At the ωB97X-D3(BJ) level, gaseous SiF3Br⁺ (doublet, cation of: bromotrifluorosilane) shows a Si–F distance (center to ligand) of 1.542 Å, a distance between Si and Br of 2.369 Å, a smallest Br–Si–F bond angle of 99 deg, a max. bond angle Br-Si-F of 103 deg, a narrowest F–Si–F angle of 115 deg and a largest F–Si–F bond angle of 116 deg. According to ωB97X-D3(BJ), gaseous SiF(OH) (name: fluoro(hydroxo)silicon) has a distance between Si and F of 1.625 Å, a distance between Si and O of 1.641 Å and a ∠F–Si–O of 101 deg. At the ωB97X-D3(BJ) level, the product adduct in the gas-phase ligand-exchange reaction of HfF4 with SiH2Cl2 to give HfHF3 and SiHCl2F (singlet state) shows a Si–F separation for the bond created by the reaction of 1.63 Å and a Si-F Mayer bond order (bond formed by the reaction) of 0.94. At the B3LYP-D4/C-PCM level, the second transition state in the aqueous cleavage of the Si-F bond of Si(OH)3-F by water (3 further explicit waters, in pure water, associative path; at this point: Si-F breaks) shows a distance between the central Si and the leaving F of 2.201 Å and a magnitude of the imaginary vibrational frequency of 194 cm^-1.